α-cristobalite SiO2(101) surface with 4.9 single silanol groups/nm², reaction O-H* + SiH3(NsBu2) → O-SiH2(NsBu2)* + H2 (first ligand exchange; NsBu2 = di-sec-butylamido), in-plane supercell area of 1.63 nm² by HSE06-D3(BJ)//r²SCAN+rVV10 with a ωB97M-V cluster correction (remark: not checked against measurements) → adsorption energy prior to reaction (negative values indicate binding) -0.79 eV, net energy change from isolated reactants to isolated products -1.53 eV, energy of the adsorbed products relative to the separated reactants, prior to desorption -1.62 eV, energy cost of releasing the product molecule from the surface into the gas phase 0.09 eV
hexagonal GaN, Ge_Ga-Al_Ga associate, charge +1, atom: N with 1 Ge at 1.89 Å, 1 Al at 1.94 Å and 2 Ga at 2.00 Å, 1.9 Å from the defect by PBEsol ΔSCF on r²SCAN geometries (remark: such values missed their lab check) → change in nitrogen 1s binding energy from its perfect-crystal value 0.83 eV
adlayer of EtCp on Al-terminated NiAl(100), in-plane cell area 1.0 nm² by rev-vdW-DF2 → work function at a coverage of 4.0 per nm² 3.68 eV, layer-averaged Bader charge of the adsorbates at a surface density of 4.0 nm⁻² -1.39 e
CaTiO3–CaHfO3 perovskite superlattice with (110) orientation, P21/c phase, stress-free 1/1 cation-layer sequence, a ≤ b along the pseudocubic axes by PBEsol (remark: the same calculation in PBEsol on the r2SCAN+rVV10 structure missed its lab check) → electronic contribution to the permittivity along a 5.09, ε_∞ along b 5.03, optical dielectric constant along the c axis 4.76
amorphous La2Si2O7, one N2 molecule, at one cell's lowest site, centred 2.74 Å from the nearest atom of the undisturbed glass, closest contact N to O 2.70 Å, at rest by r²SCAN+rVV10 (remark: a learned potential made the glass) → Bader charge q_mol of the molecule -0.06 e, guest molecule bond length 1.114 Å, max. atomic displ. (host atoms) 0.37 Å, strain energy E_strain of the host glass 0.07 eV
Ti3SiC2 [P63/mmc], Mn diffusion via vacancies, Si-site substitutional–vacancy pair, vacancy also on the Si site by PBEsol on r²SCAN geometries → μ(Mn) in the lowest-energy state 2.63 μB
α-BeO, Fe_i defect, under the most favourable growth conditions for the dopant, Δμ_Fe = 0 eV relative to the elemental phase by r²SCAN with HSE06 band edges (remark: a lower state may be missing; the guest may have taken a host atom's site; not checked against measurements) → formation energy (charge +2, Fermi level at VBM) 0.02 eV
sapphire (Al2O3), V_Al-Hf_Al associate, charge -3, spin 1/2, about C1 symmetry, nucleus: Al with 6 O at 1.81 to 2.00 Å, 3.42 Å from the atom with the most spin by HSE06 (remark: the isotropic part lacks core polarization) → ²⁷Al isotropic hyperfine coupling constant 20.3 MHz, b(²⁷Al) = (A_∥ − A_iso)/2 0.86 MHz
ScCp3 adsorbed on Sc/Si-terminated ScSi(010) (axes c < a < b) by rev-vdW-DF2 (remark: this method missed its lab check on binding energies; an adsorbate's ring lies on the surface, and has nearly left its metal) → Gibbs adsorption energy within the harmonic approximation at 200 °C and 10 Pa -0.63 eV, Gibbs adsorption energy within the harmonic approximation at 300 °C and 10 Pa -0.34 eV, Gibbs adsorption energy within the harmonic approximation at 400 °C and 10 Pa -0.06 eV
nitrogen vacancy (V_N) in the vicinity of the SiO2/GaN(1-100) interface, in GaN, 4.4 Å from interface 1, bonded to 4 Ga atoms by TASK (remark: one site in one model; one charge is only metastable; the same calculation in HSE06 missed its lab check) → Fermi level position above the GaN VBM where the stable charge state changes between +3 and +1 -0.06 eV, Fermi level position above the GaN VBM where the stable charge state changes between +2 and +1 -0.12 eV
CoSi [P213], freestanding (100) thin film (t = 1.75 nm), 32 at. layers, each face Co/Si-term. and cut 0.87 Å above next Co/Si layer, ordered O(ads) on top face, 5.2 at./nm², T = 300 K, I ∥ lower-conductance in-plane <100> by r2SCAN (remark: not checked against measurements; magnetic here, unlike the bulk, perhaps spuriously; for the clean film: functionals differ widely on its moments) → ballistic conductance relative to the clean film along the same crystal direction 0.878
(2×2)-O_hcp/Ru(0001) at θ_O = 0.25, C atom (bonded to 2 H and 2 C; one of 2 alike) of intact adsorbed BuPO3H2, adsorbate coverage of 0.57 per nm² by RPBE ΔSCF on r²SCAN+rVV10 geometries (remark: its lab check passed, but had no case like this) → C 1s core-level binding energy (CLBE, Fermi-level reference, aligned to one measured peak) 284.48 eV
second transition state in the aqueous cleavage of the Si-O bond of Si(OH)2-O in the ring Si(OH)2O(SiH2O)4 (a cluster model of SiO2) by HF with H3PO4, 3 further explicit waters, etchant at 1 mol/L, its parts already together, associative path; at this point: H transfer by ωB97M-V/SMD//B3LYP-D4 → Wiberg bond index of the Si–O bond to the leaving group 0.42, IAO partial charge of the central Si 1.93 e, partial charge on the leaving oxygen from intrinsic atomic orbital analysis -0.91 e
B substituting for Si at the (111) twin boundary in MnP-type NiSi, 0.88 solute atoms per nm² by r²SCAN + Landauer transport (remark: this method missed its lab check on pure metals' clean boundaries; may not be converged) → excess specific resistance relative to the clean boundary 0.010 fΩ m², specific resistance 1.56 fΩ m², 1 − T̄ (T̄ = mean electron transmission probability) 48.9 %, specific Landauer conductance (per unit area) 0.3127 ×10¹⁵ S/m²
amorphous In-Ga oxide (In:Ga = 3:1), Ga atom (neighbours O at 1.85, 1.87, 1.90, 2.00 and 2.03 Å; nearest metal Ga at 2.92 Å; 2.24 Å from the defect) at an O vacancy (charge +2; the missing O was bonded to 3 In and 1 Ga; nearest metals In at 2.2 Å, Ga at 2.2 Å, In at 2.3 Å, In at 2.5 Å and In at 3.3 Å) by LAK ΔSCF on r²SCAN geometries (remark: not checked against measurements; a learned potential made the glass; the structure isn't a minimum in HSE06; without the cell's charged background, about 0.2 eV higher per unit of positive charge) → Ga 2p BE shift vs. mean Ga BE of the defect-free film 0.17 eV
one Ni_Ti substitutional defect at 2.2 Å depth under the TiN(100) surface by RPBE on rescaled rev-vdW-DF2 geometries (remark: the same calculation in rev-vdW-DF2 missed its lab check on pure metals) → substitutional formation energy referenced to ferromagnetic solid Ni and to solid Ti 3.76 eV, energy of the impurity at this site relative to the same kind of site 4.2 Å deep (negative means more stable here) -0.42 eV
dissociation of adsorbed Si3H8 into SiH3SiH2SiH2* and H* on Si-terminated NiSi2(111) bearing 1.7 PF3 per nm², in-plane cell area 1.15 nm² by harmonic transition-state theory on rev-vdW-DF2 (remark: this method missed its lab check on clean surfaces' barriers; an adsorbed state may be short-lived; only an estimate, as no saddle converged) → log10 of the reverse rate constant in s⁻¹ at 300 °C, per site at unit coverages 0.4
C on O's site with added H near the interface of amorphous Al2O3 on β-Ga2O3(-201), 3.4 Å into β-Ga2O3 from interface 1 by HSE06 (remark: one site in one model) → total spin magnetization in charge state +3 0.00 μB
clean m-ZrO2(-111), C atom (bonded to 2 H, O and C; one of 4 alike) of intact adsorbed Si(OEt)4, adsorbate coverage of 0.75 per nm² by r²SCAN+rVV10 → C-H bond distance 1.09 Å, C-O bond distance 1.44 Å, r(C-C) 1.51 Å, height h above the top non-H atom of the adsorbate-free slab 2.2 Å
reaction MoH2(EtCp)2* + H* → MoH(EtCp)2* + H2* on Mo(110) precovered with 9.1 H per nm², in-plane cell area 1.75 nm² by harmonic transition-state theory on r²SCAN+rVV10//rev-vdW-DF2 (remark: the same calculation in rev-vdW-DF2 missed its lab check on clean surfaces' barriers; an adsorbate's ring lies on the surface, and has nearly left its metal; the barrier may be too high, as the path starts above the reactants' lowest state; may be too fast, as any rise to the separated fragments isn't counted) → log10 k_fwd (s⁻¹ per site, unit coverages) at 200 °C -15.0, log10 k_fwd (s⁻¹ per site, unit coverages) at 300 °C -10.1, log10 k_fwd (s⁻¹ per site, unit coverages) at 400 °C -6.6
gaseous AlCl2(iPr-amd)⁺, doublet, cation of: dichloro(N,N'-diisopropylacetamidinato)aluminium by ωB97X-D3(BJ) → charge on the Al atom from Hirshfeld population analysis (HPA) 0.48 e, per-atom Cl Hirshfeld charge -0.17 e, Hirshfeld charge on the N,N'-diisopropylacetamidinato ligand 0.86 e, unpaired spin population on aluminum from Hirshfeld analysis 0.02, Hirshfeld spin population on each Cl atom 0.01, Hirshfeld spin population on the N,N'-diisopropylacetamidinato ligand 0.97
OH- and NH-covered beta-phase Si3N4(0001) (6.0 and 6.0 per nm², respectively), C atom (in C10H31N5Ta, which has no bond to the surface; bonded to 3 H and N; one of 10 alike) of reacted Ta(NMe2)5 (turned into C10H31N5Ta (with H from the slab, with no bond to the surface)), adsorbate coverage of 0.67 per nm² by HSE06 ΔSCF on r²SCAN+rVV10 geometries (remark: its lab check passed, but had no case like this; the surface is metastable, as it has a lower form; other products may be lower) → C 1s BE (vs. E_vac of the adsorbate-free surface, one-point calibration to experiment) 291.92 eV
gaseous Rh(CO)(PF3), name: carbonyl(trifluorophosphine)rhodium by binary-encounter-Bethe (BEB) theory on G0W0 levels//ωB97X-D3(BJ) (remark: not checked against measurements) → total ionization cross section at an incident electron energy of 10 eV 0.487 Å², total ionization cross section at an incident electron energy of 12 eV 1.41 Å², total ionization cross section at an incident electron energy of 15 eV 2.72 Å², total ionization cross section at an incident electron energy of 20 eV 5.37 Å², total ionization cross section at an incident electron energy of 30 eV 9.92 Å², total ionization cross section at an incident electron energy of 50 eV 14.1 Å²
gaseous Ga(GeH3)Cl2, name: dichloro(germyl)gallium by G0W0@ωB97X-D3(BJ)//ωB97X-D3(BJ) (remark: not checked against measurements) → binding energy of occupied level 8 counted down from the HOMO, degenerate levels counted once 15.4 eV, binding energy of occupied level 9 counted down from the HOMO, degenerate levels counted once 19.1 eV, binding energy of occupied level 10 counted down from the HOMO, degenerate levels counted once 24.4 eV, binding energy of occupied level 11 counted down from the HOMO, degenerate levels counted once 25.0 eV, binding energy of occupied level 12 counted down from the HOMO, degenerate levels counted once 27.5 eV, binding energy of occupied level 13 counted down from the HOMO, degenerate levels counted once 27.5 eV